According to r²SCAN+rVV10, Si$_{13.4}$Al$_{13.1}$Y$_{10.8}$O$_{62.7}$ glass (remark: a learned potential made the glass) has a Cahill–Pohl κ$_{min}$ at room temperature of 1.1 W/mK, a Cahill minimum lattice thermal conductivity κ$_{min}$ at high temperature of 1.3 W/mK, a v$_{L}$ of 6.22 km/s and a shear wave speed of 3.43 km/s.
At the r²SCAN+rVV10 level, arsenic-sulfur glass (15 at.% As and 85 at.% S) (remark: a learned potential made the glass; its conductivities tend to be high) shows a Cahill–Pohl κ$_{min}$ at room temperature of 0.30 W/mK, a Cahill minimum lattice thermal conductivity κ$_{min}$ at high temperature of 0.30 W/mK, a v$_{L}$ of 2.41 km/s and a shear wave speed of 1.27 km/s.
According to r²SCAN+rVV10, In$_{13.8}$Mg$_{11.4}$Sn$_{9.1}$Hf$_{5.1}$O$_{60.6}$ glass (remark: a learned potential made the glass) has a Cahill–Pohl κ$_{min}$ at room temperature of 0.98 W/mK, a Cahill minimum lattice thermal conductivity κ$_{min}$ at high temperature of 1.1 W/mK, a v$_{L}$ of 5.24 km/s and a shear wave speed of 2.73 km/s.
At the r²SCAN+rVV10 level, Zn$_{23.2}$In$_{9.6}$Ga$_{7}$Sn$_{3.9}$O$_{56.1}$ glass (remark: a learned potential made the glass) shows a Cahill–Pohl κ$_{min}$ at room temperature of 0.94 W/mK, a Cahill minimum lattice thermal conductivity κ$_{min}$ at high temperature of 1.1 W/mK, a v$_{L}$ of 5.09 km/s and a shear wave speed of 2.55 km/s.
At the r²SCAN+rVV10 level, SbSe glass (remark: a learned potential made the glass; its conductivities tend to be high) shows a Cahill–Pohl κ$_{min}$ at room temperature of 0.27 W/mK, a Cahill minimum lattice thermal conductivity κ$_{min}$ at high temperature of 0.27 W/mK, a v$_{L}$ of 2.31 km/s and a shear wave speed of 1.24 km/s.
At the r²SCAN+rVV10 level, amorphous Sb9As7Se84 (remark: a learned potential made the glass; its conductivities tend to be high) shows a Cahill–Pohl κ$_{min}$ at room temperature of 0.23 W/mK, a Cahill minimum lattice thermal conductivity κ$_{min}$ at high temperature of 0.23 W/mK, a v$_{L}$ of 1.98 km/s and a shear wave speed of 1.02 km/s.
At the r²SCAN+rVV10 level, Si$_{39.7}$Al$_{3}$O$_{4}$N$_{53.3}$ glass (remark: a learned potential made the glass) shows a Cahill–Pohl κ$_{min}$ at room temperature of 1.6 W/mK, a Cahill minimum lattice thermal conductivity κ$_{min}$ at high temperature of 2.4 W/mK, a v$_{L}$ of 10.0 km/s and a shear wave speed of 5.77 km/s.
At the r²SCAN+rVV10 level, Si$_{23}$Y$_{9.6}$Al$_{2.8}$O$_{64.6}$ glass (remark: a learned potential made the glass) shows a Cahill–Pohl κ$_{min}$ at room temperature of 1.0 W/mK, a Cahill minimum lattice thermal conductivity κ$_{min}$ at high temperature of 1.2 W/mK, a v$_{L}$ of 5.64 km/s and a shear wave speed of 3.14 km/s.